Calculated properties

According to rev-vdW-DF2, Rh on one Si site 5.1 Å below the Si-terminated C49-TiSi₂(021) surface (axes a < c < b) (remark: the real surface would probably be partly covered by its own adatoms) has a height of Rh above the clean surface's top atoms of -5.24 Å, a displacement of Rh from the lattice site of 0.32 Å, a distance from Rh to the nearest Si of 2.48 Å, a distance from Rh to the nearest Ti of 2.59 Å, a Bader charge of Rh of -1.02 e and a largest displacement of a host atom of 0.20 Å.